Q: What does DFT-HSE06 give for AgInSiSe4 in I-4, No. 82?
A: The calculated E_g is 2.26 eV.

Task: estimate the DFT-r2SCAN result for Ca3Ir2As3 in Cmcm, No. 63.
Answer: calculated E_g 0.00 eV

Task: estimate the DFT-r2SCAN result for colusite Cu13Ge3MoS16.
Answer: calculated E_g 0.00 eV

Task: estimate the DFT-HSE06 result for RbLi6IrO6 in R-3m, No. 166.
Answer: calculated E_g 1.69 eV

Q: What does r²SCAN+rVV10 give for Sc2BrCl3 in C2/m?
A: The calculated E_g is 0.27 eV.

Q: What does DFT-HSE06 give for SrSeS2 in C2/c, No. 15?
A: The calculated E_g is 1.65 eV.

Q: What does DFT-HSE06 give for SnVO4 in I41md, No. 109?
A: The calculated E_g is 2.76 eV.

Q: What does DFT-HSE06 give for RbAgZrSeS2 in P21/m, No. 11?
A: The calculated E_g is 1.09 eV.

Task: estimate the DFT-HSE06 result for FeTaO4 in C2/m.
Answer: calculated E_g 3.83 eV

Task: estimate the DFT-HSE06 result for La2CuIrO6 in C2/m, No. 12.
Answer: calculated E_g 1.59 eV

Task: estimate the DFT-HSE06 result for Cs3SbTe4 in I-43m, No. 217.
Answer: calculated E_g 1.54 eV

Task: estimate the DFT-r2SCAN result for KAg4F7 in Cm, No. 8.
Answer: calculated E_g 0.73 eV

Q: What does DFT-HSE06 give for LiSO3Cl in C2/m?
A: The calculated E_g is 6.44 eV.

Q: What does DFT-HSE06 give for BaVOF5 in Pbcm, No. 57?
A: The calculated E_g is 5.01 eV.

Q: What does DFT-HSE06 give for Zn2(SeO3)F2 in Pnma?
A: The calculated E_g is 6.19 eV.

Task: estimate the DFT-r2SCAN result for Ti6RhGa5 in Immm, No. 71.
Answer: calculated E_g 0.00 eV